Task: estimate the r2SCAN+D3(BJ) result for C6H4ClNO (P21) (-2% biaxial strain in the (100) plane).
Answer: maximum first-shell bond length around nitrogen 1.220 Å and strain perpendicular to the (100) plane 1.417 %